Computed values

Q: What does PBEsol+D3(BJ) give for cinnabar (HgS) (P3221) (at 1 GPa)?
A: The mean electron mass is 0.72 electron masses.
Measurements on HgS (sphalerite, F-43m) at ambient pressure find an electron mass of 0.045 m_e.

Q: What does BEEF-vdW give for In2VF6 (indium vanadium fluoride) (C2/m) (opposite spins on successive (110) layers)?
A: The largest spin moment on one atom is 1.048 μB.

Q: What does PBEsol give for V2Cr3Fe (R-3m)?
A: The volume is 11.8 Å³ per atom.

Q: What does PBEsol give for Al2YBN4 (P2/m)?
A: The computed band gap is 0.40 eV.

Q: What does r²SCAN give for ordered Cd0.6Zn0.4Se0.8Te0.2 (Imm2)?
A: The transverse speed of sound in a polycrystal is 1.866 km/s and the elastic Debye temperature is 207.1 K.

Task: estimate the r²SCAN result for Sc2PdSb3 (scandium palladium antimonide) (P-4m2) (+0.75% (001) biaxial strain).
Answer: density of states within about 0.2 eV of the Fermi level 0.598 states/eV per atom, energy relative to the unstrained cell 1.232 meV/atom and mean in-plane stress, positive in tension 1.054 GPa

Q: What does r²SCAN give for Zn2OSe (P4/nmm)?
A: The density is 6.315 g/cm³, the mean distance to the nearest neighbour is 2.170 Å, the lattice constant a is 3.877 Å, the lattice constant c is 7.897 Å and the mean distance from the Zn site to its first shell of neighbours is 2.057 Å.

Q: What does PET-OMAD-S (machine-learned potential) give for Ge3Si2C (P3m1) (uniaxially strained by +3% along [0001], zero transverse strain)?
A: The energy relative to the unstrained cell is 10.45 meV/atom and the uniaxial stress, positive in tension is 5.898 GPa.

Q: What does GFN1-xTB (tight binding) give for CoPtNi2Si4 (cobalt platinum nickel silicide) (Pm) (-2% strain applied along the [100] axis) (remark: doubtful: it relaxed to a cell whose proportions differ from the given one's by over 8%)?
A: The energy relative to the unstrained cell is 2.068 meV/atom and the uniaxial stress, positive in tension is -2.402 GPa.

Task: estimate the mBEEF result for MgSc2TiO (P4/mmm) (on the lattice of MgSc2ZrO).
Answer: density of states within about 0.2 eV of the Fermi level 0.816 states/eV per atom

Q: What does MACE-MPA-0 (machine-learned potential) give for LuSc2ZnN (P4/mmm)?
A: The shear modulus (Hill average) is 64.42 GPa, the Young's modulus (Hill average) is 159.2 GPa, the elastic constant C11 is 167.4 GPa, the elastic constant C12 is 73.33 GPa, the elastic constant C13 is 57.05 GPa and the elastic constant C33 is 192.5 GPa.

Q: What does r2SCAN+SOC give for In4NAs3 (P3m1)?
A: The density of states within about 0.2 eV of the Fermi level is 0.070 states/eV per atom.